First-principles data

wurtzite aluminum nitride [No. 186], Ti replacing Al next to O replacing N, charge +1, spin 1/2, about Cs symmetry, nucleus: Al with 4 N at 1.88 to 1.89 Å, 3.23 Å from the atom with the most spin / HSE06 / ²⁷Al C_Q: -1.48 MHz / asymmetry parameter η: 0.44 / spin density integrated over the atom's Voronoi cell: 0.008 electrons / s-orbital spin population in the atom's PAW sphere: 0.002 electrons / site-projected net spin of p character (PAW sphere): 0.003 electrons / atomic d spin population ρ_d (PAW sphere): 0.001 electrons
monoclinic HfO2 [P21/c], Al on Hf's site next to S on O's site, charge 0, spin 1/2, on the O site with 3 Hf at a mean 2.08 Å, about C1 symmetry, nucleus: Al with 4 O at 1.76 to 2.09 Å and 1 S at 2.25 Å, part of the defect, 2.25 Å from the atom with the most spin / PBEsol on HSE06 geometries (remark: this charge is never the stable one) / ²⁷Al C_Q: -7.17 MHz / spin density integrated over the atom's Voronoi cell: -0.002 electrons
α-Al2O3 [R-3c], Zn on Al's site next to interstitial H, charge +2, spin 1, about C1 symmetry, nucleus: Al with 6 O at 1.83 to 2.02 Å, 2.0 Å from the atom with the most spin / DD-PBE0 on HSE06 geometries / ²⁷Al C_Q: 5.95 MHz / spin density integrated over the atom's Voronoi cell: -0.011 electrons
beta-gallia, Ti replacing Ga next to Al replacing Ga, charge 0, spin 1/2, on the Ga site with 6 O at a mean 2.00 Å and the Ga site with 6 O at a mean 2.00 Å, about C1 symmetry, nucleus: Al with 6 O at 1.87 to 2.00 Å, part of the defect, 3.04 Å from the atom with the most spin / DD-PBE0 on HSE06 geometries / ²⁷Al C_Q: -1.91 MHz / spin density integrated over the atom's Voronoi cell: 0.004 electrons